{"compound": "fcc Ir Σ11 (113)[1-10] symmetric tilt grain boundary containing Pt solute", "system": "solute swapped for an Ir atom 2.3 Å from the plane of the boundary, one per 0.86 nm² of boundary area", "method": "DFT (r2SCAN)", "remark": "this method missed its lab check", "solute binding energy relative to a substitutional site in bulk Ir, negative if bound [eV]": 0.01}
{"compound": "amorphous 3:2:1 indium-gallium-zinc oxide", "system": "O atom (of a hydroxyl; neighbours Zn at 2.14 Å (which has 5 O), In at 2.18 Å (5 O), In at 2.36 Å (6 O), In at 2.50 Å (6 O); H at 0.978 Å; 0.98 Å from the defect) at interstitial H (charge +1; as a hydroxyl; nearest metals In at 2.3 Å, In at 2.5 Å, In at 2.6 Å, Zn at 2.7 Å and In at 2.8 Å), 1 eV broadening applied, energy calibrant: measured ZnO peak", "method": "LAK with a full core hole on r2SCAN geometries", "remark": "not checked against measurements; a learned potential made the glass", "O K-edge XAS peak cross-section (1st of 3 peaks) [Mb]": 1.31, "O K-edge absorption cross section at the 2nd of 3 peaks [Mb]": 0.87, "O K-edge XANES peak cross-section (peak 3 of 3) [Mb]": 0.36}